Computed values

a-InGaZnO4 at a low density of 5.53 g/cm³, Ga atom (bonded to 4 O; 3.49 Å from the defect) at an O vacancy holding one H (charge +1; as H on metal; the missing O was bonded to 1 Ga and 2 Zn; nearest metals Zn at 2.1 Å, Ga at 2.2 Å, Zn at 2.5 Å, Zn at 3.3 Å and Ga at 3.8 Å) by LAK on r2SCAN geometries (remark: such values missed their lab check; a learned potential made the glass; includes a lasting rearrangement of the glass) → ⁷¹Ga quadrupole coupling C_Q (eQV_zz/h) 8.4 MHz